DFT results

[MACE-MPA-0 (machine-learned potential)] hexagonal Mo₃TlTe₃ (space group P6₃/m): E_f = -0.31 eV atom⁻¹
[PET-OMat-S (machine-learned potential)] cubic InMo₇ (space group Im3̄m): E_f = 0.22 eV atom⁻¹
[LDA] monoclinic AlGaAs₂ (space group Cm): E_f = -0.38 eV atom⁻¹
[LDA] rhombohedral In₂Ga₃As₄Sb (space group R3m) (remark: doubtful: it includes the strain energy of another functional's geometry): E_f = -0.22 eV atom⁻¹
[AM05] CuPt-type InGaP₂ (remark: doubtful: it includes the strain energy of another functional's geometry): E_f = -0.28 eV atom⁻¹
[SCAN] Au2As2P (space group C2/m) (remark: doubtful: it includes the strain energy of another functional's geometry): E_f = -0.07 eV atom⁻¹
[PBEsol] Mo3SeS2Te3, sheet: E_f = -0.55 eV atom⁻¹
[PBEsol] orthorhombic Sc₃Cu₂AuSi₃ (space group Amm2): E_f = -0.77 eV atom⁻¹
[SevenNet-0 (machine-learned potential)] AlTaCSi (space group R3m) (remark: doubtful: it relaxed to a cell whose proportions differ from the given one's by over 8%): E_f = -0.29 eV atom⁻¹
[LDA] brucite MgH₂O₂, free-standing 2D crystal, thickness 1 layer (remark: doubtful: it includes the strain energy of another functional's geometry): E_f = -1.94 eV atom⁻¹
[PBE] Al2SbP (space group R3m) (remark: doubtful: it includes the strain energy of another functional's geometry): E_f = -0.31 eV atom⁻¹
[SevenNet-0+D3(BJ) (machine-learned potential)] rhombohedral aluminium carbide: E_f = -0.15 eV atom⁻¹; vs measured: formation enthalpy = -208.8 kJ/mol (298 K)
[PBEsol] In2BAlN4 (space group I-4): E_f = -0.51 eV atom⁻¹
[PBE] monoclinic Cd₄ZnHg₃Se₈ (space group Cm): E_f = -0.47 eV atom⁻¹
[PBE] Ga2AlAs3 (space group I-4m2): E_f = -0.39 eV atom⁻¹
[MACE-MPA-0 (machine-learned potential)] L11 CuNi: E_f = 0.02 eV atom⁻¹
[PBE] Al2GaP2As (space group Imm2) (remark: doubtful: it includes the strain energy of another functional's geometry): E_f = -0.51 eV atom⁻¹
[WC] orthorhombic ScBiO₂S (space group Cmcm) (remark: doubtful: it includes the strain energy of another functional's geometry): E_f = -1.97 eV atom⁻¹
[PBE] rhombohedral SnGe (space group R3̄m): E_f = 0.10 eV atom⁻¹
[r2SCAN+rVV10] orthorhombic W₂MoSi₆ (space group C222) (remark: doubtful: it includes the strain energy of another functional's geometry): E_f = -0.33 eV atom⁻¹
[PET-OMat-S+D3(BJ) (machine-learned potential)] SbSBr (space group Pnma): E_f = -0.65 eV atom⁻¹
[revPBE] rhombohedral ZrSiC₂ (space group R3m) (remark: doubtful: it includes the strain energy of another functional's geometry): E_f = -0.01 eV atom⁻¹
[PBEsol] rock-salt MgS (space group Fm-3m): E_f = -1.49 eV atom⁻¹; vs measured: formation enthalpy = -345.6 kJ/mol (cubic, 298 K)
[PBEsol] rutile stannic oxide (space group P4₂/mnm): E_f = -1.75 eV atom⁻¹; vs measured: formation enthalpy = -577.63 kJ/mol, or -1.9956 eV/atom (tetragonal, 298 K)
[PET-MAD-S 1.6+D3(BJ) (machine-learned potential)] rhombohedral BiSbI₆ (space group R3): E_f = -0.73 eV atom⁻¹
[PBEsol] B3NP2 (space group Imm2): E_f = -0.43 eV atom⁻¹
[LDA] tetragonal SrTiO3 (space group I4/mcm): E_f = -3.58 eV atom⁻¹; vs measured: SrTiO3 (Pm-3m): formation enthalpy = -1672.4 kJ/mol (298 K)
[PBEsol] triclinic In₅GaAs₂P₄ (space group P1): E_f = -0.22 eV atom⁻¹
[r²SCAN] β-YDS (space group C2/m) (remark: doubtful: it includes the strain energy of another functional's geometry): E_f = -3.55 eV atom⁻¹
[PBE] CaSeO3 (space group Pnma): E_f = -1.89 eV atom⁻¹
[PBE+D4] CaO (calcia) (remark: doubtful: it includes the strain energy of another functional's geometry): E_f = -3.02 eV atom⁻¹; vs measured: formation enthalpy = -635.5 kJ/mol (298.15 K)
[PBE+D3(BJ)] Sb4S3SeTe2 (space group Pm), sheet, 1 layer: E_f = -0.17 eV atom⁻¹